Computed values

With r2SCAN meta-GGA, we obtain for Sc8MgSiS10 [C2/m] a volume per atom of 20 A^3/atom.
Calculations on Ba7Nb2O12 [P2/c] with r2SCAN meta-GGA yield a heat of formation of -3.0 eV atom⁻¹.
Calculations on Zr2Si3Te [Cmcm] with r2SCAN meta-GGA yield a volume per atom of 20 A^3/atom.
With r2SCAN meta-GGA, we obtain for the (112) facet of Au7Cu [I4/mmm] a surface formation energy of 1.0 J m⁻².
With DFT-LDA, we obtain for YLiTe5 [Cmcm] (compare: mixture) a LDA equilibrium volume of 32.88 A^3/atom and an energy of formation ΔEf (DFT-LDA) of -0.691 eV atom⁻¹.
Calculations on ordered Zn7In0.5Ga1.5O10 [P2/m] with DFT (PBEsol) yield a volume per atom of 12 A^3/atom.
With r2SCAN+rVV10, we obtain for ZnLu2Se4 [Pnma] a magnetic moment per atom of 0.0 μB/atom.
With DD-RSH-CAM, we obtain for Al12C5S8 [I-4] a computed electronic band gap of 3.2 eV.